In₂AlPAs₂ (Cm) by SevenNet-l3i5 (machine-learned potential) -> maximum zone-centre phonon frequency ω_max of the modelled cell 407.8 cm⁻¹